Calculated properties

Rb2Ti3O7 (P21/m); r²SCAN; Rb 4p electron count per atom (filled states): 6.0; mean energy of the filled rubidium 4p states measured from the valence band edge: -9.05 eV; Ti 3d electron count per atom (filled states): 2.0; mean energy of the filled titanium 3d states measured from the valence band edge: -2.60 eV; O 2p electron count per atom (filled states): 4.9; mean energy of the filled oxygen 2p states measured from the valence band edge: -1.82 eV
monoclinic CsAgZn2Cl6 (cesium silver zinc chloride) (C2/c, No. 15); r²SCAN+rVV10; Cl 3p electron count per atom (filled states): 5.7; mean energy of the filled chlorine 3p states measured from the valence band edge: -2.56 eV
RbTbP4O12 (P21/c); r²SCAN; Rb 4p electron count per atom (filled states): 6.0; mean energy of the filled rubidium 4p states measured from the valence band edge: -8.06 eV; Tb 5d electron count per atom (filled states): 1.1; mean energy of the filled terbium 5d states measured from the valence band edge: -3.43 eV; P 3p electron count per atom (filled states): 1.1; mean energy of the filled phosphorus 3p states measured from the valence band edge: -5.40 eV
Fe2NiAuN (P4/mmm); r²SCAN; Fe 3d electron count per atom (filled states): 6.5; DOS-weighted average of E − EF over occupied Fe 3d states: -3.17 eV; Ni 3d electron count per atom (filled states): 8.8; DOS-weighted average of E − EF over occupied Ni 3d states: -1.75 eV; Au 5d electron count per atom (filled states): 9.7; DOS-weighted average of E − EF over occupied Au 5d states: -5.00 eV
tetragonal Ti2SiSb3 (P-4m2, No. 115); r²SCAN; Sb 5p electron count per atom (filled states): 3.4; DOS-weighted average of E − EF over occupied Sb 5p states: -3.45 eV
MnNi9Ga2 (P4/mmm); r²SCAN; Mn 3d electron count per atom (filled states): 5.7; DOS-weighted average of E − EF over occupied Mn 3d states: -2.59 eV; Ni 3d electron count per atom (filled states): 8.8; DOS-weighted average of E − EF over occupied Ni 3d states: -2.04 eV; Ga 4s electron count per atom (filled states): 1.3; DOS-weighted average of E − EF over occupied Ga 4s states: -7.50 eV
rhombohedral LaY3Rh4 intermetallic (R-3m, No. 166); r²SCAN; La 5d electron count per atom (filled states): 2.2; DOS-weighted average of E − EF over occupied La 5d states: -2.63 eV; La 4f electron count per atom (filled states): 0.2; DOS-weighted average of E − EF over occupied La 4f states: -2.04 eV; Y 4d electron count per atom (filled states): 1.9; DOS-weighted average of E − EF over occupied Y 4d states: -2.46 eV
tetragonal Hf3Pd12Zn intermetallic (P4/mmm, No. 123); r²SCAN; Hf 5d electron count per atom (filled states): 2.7; DOS-weighted average of E − EF over occupied Hf 5d states: -3.22 eV; Pd 4d electron count per atom (filled states): 9.3; DOS-weighted average of E − EF over occupied Pd 4d states: -3.00 eV; Zn 3d electron count per atom (filled states): 10; DOS-weighted average of E − EF over occupied Zn 3d states: -6.81 eV
triclinic C9H9F3N4O4 (P-1, No. 2); r²SCAN+rVV10; C 2p electron count per atom (filled states): 2.2; mean energy of the filled carbon 2p states measured from the valence band edge: -6.00 eV; H 1s electron count per atom (filled states): 0.6; mean energy of the filled hydrogen 1s states measured from the valence band edge: -5.84 eV; O 2p electron count per atom (filled states): 4.6; mean energy of the filled oxygen 2p states measured from the valence band edge: -3.69 eV
rhombohedral Y2PtAl6Ge4 (yttrium platinum aluminum germanide) (R-3m, No. 166); r²SCAN; Ge 4s electron count per atom (filled states): 1.3; DOS-weighted average of E − EF over occupied Ge 4s states: -9.43 eV; Ge 4p electron count per atom (filled states): 3.2; DOS-weighted average of E − EF over occupied Ge 4p states: -3.44 eV
orthorhombic InGa3 intermetallic (Cmcm, No. 63); r²SCAN; In 5s electron count per atom (filled states): 1.3; DOS-weighted average of E − EF over occupied In 5s states: -4.13 eV; In 5p electron count per atom (filled states): 1.4; DOS-weighted average of E − EF over occupied In 5p states: -4.44 eV; Ga 4s electron count per atom (filled states): 1.2; DOS-weighted average of E − EF over occupied Ga 4s states: -5.80 eV
tetragonal NdCoAsO (P4/nmm, No. 129); r²SCAN; As 4p electron count per atom (filled states): 3.8; DOS-weighted average of E − EF over occupied As 4p states: -4.02 eV; O 2p electron count per atom (filled states): 4.8; DOS-weighted average of E − EF over occupied O 2p states: -4.13 eV
Ca3BiSb (Pmmn); r²SCAN+rVV10; Sb 5p electron count per atom (filled states): 5.0; mean energy of the filled antimony 5p states measured from the valence band edge: -1.72 eV
monoclinic YbThSi2O7 (C2, No. 5); r²SCAN; Th 5f electron count per atom (filled states): 0.6; mean energy of the filled thorium 5f states measured from the valence band edge: -6.48 eV; Si 3p electron count per atom (filled states): 0.8; mean energy of the filled silicon 3p states measured from the valence band edge: -8.68 eV; O 2p electron count per atom (filled states): 4.8; mean energy of the filled oxygen 2p states measured from the valence band edge: -7.03 eV
tetragonal La2Pd4SnGe3 (lanthanum palladium tin germanide) (P-4m2, No. 115); r²SCAN; Ge 4p electron count per atom (filled states): 2.8; DOS-weighted average of E − EF over occupied Ge 4p states: -3.05 eV
MoNiPt14 (P4/mmm); r²SCAN; Mo 4d electron count per atom (filled states): 5.0; DOS-weighted average of E − EF over occupied Mo 4d states: -3.63 eV; Ni 3d electron count per atom (filled states): 8.7; DOS-weighted average of E − EF over occupied Ni 3d states: -2.12 eV; Pt 5d electron count per atom (filled states): 8.9; DOS-weighted average of E − EF over occupied Pt 5d states: -3.54 eV
DyPtIn (P-62m); r²SCAN; Dy 5d electron count per atom (filled states): 2.1; DOS-weighted average of E − EF over occupied Dy 5d states: -2.63 eV; Pt 5d electron count per atom (filled states): 9.0; DOS-weighted average of E − EF over occupied Pt 5d states: -3.41 eV; In 5s electron count per atom (filled states): 1.1; DOS-weighted average of E − EF over occupied In 5s states: -5.99 eV
orthorhombic AcSbO2Se (Cmcm, No. 63); r²SCAN; Sb 5p electron count per atom (filled states): 1.5; mean energy of the filled antimony 5p states measured from the valence band edge: -4.14 eV; O 2p electron count per atom (filled states): 4.9; mean energy of the filled oxygen 2p states measured from the valence band edge: -3.70 eV; Se 4p electron count per atom (filled states): 4.6; mean energy of the filled selenium 4p states measured from the valence band edge: -0.90 eV
rhombohedral RbK2Cu3P2 (rubidium potassium copper phosphide) (R-3m, No. 166); r²SCAN; P 3p electron count per atom (filled states): 4.5; mean energy of the filled phosphorus 3p states measured from the valence band edge: -2.09 eV
Ba3SrAg (P21/m); r²SCAN; Ba 5p electron count per atom (filled states): 6.0; DOS-weighted average of E − EF over occupied Ba 5p states: -14.70 eV; Ag 4d electron count per atom (filled states): 9.9; DOS-weighted average of E − EF over occupied Ag 4d states: -5.03 eV
orthorhombic Pd3Pt3B2 (palladium platinum boride) (Cmcm, No. 63); r²SCAN; Pd 4d electron count per atom (filled states): 9.2; DOS-weighted average of E − EF over occupied Pd 4d states: -3.00 eV; Pt 5d electron count per atom (filled states): 8.9; DOS-weighted average of E − EF over occupied Pt 5d states: -3.67 eV; B 2p electron count per atom (filled states): 2.4; DOS-weighted average of E − EF over occupied B 2p states: -5.29 eV
rhombohedral Ca4IrO6 (calcium iridium oxide) (R-3c, No. 167); r²SCAN; Ir 5d electron count per atom (filled states): 6.8; DOS-weighted average of E − EF over occupied Ir 5d states: -3.85 eV; O 2p electron count per atom (filled states): 5.2; DOS-weighted average of E − EF over occupied O 2p states: -3.67 eV
orthorhombic Mn2Ni5Sn intermetallic (Pbam, No. 55); r²SCAN; Mn 3d electron count per atom (filled states): 5.6; DOS-weighted average of E − EF over occupied Mn 3d states: -2.99 eV; Ni 3d electron count per atom (filled states): 8.9; DOS-weighted average of E − EF over occupied Ni 3d states: -2.16 eV; Sn 5s electron count per atom (filled states): 1.5; DOS-weighted average of E − EF over occupied Sn 5s states: -8.88 eV
orthorhombic Ba5Mg2Sb5F (Cmcm, No. 63); r²SCAN+rVV10; F 2p electron count per atom (filled states): 5.7; mean energy of the filled fluorine 2p states measured from the valence band edge: -5.93 eV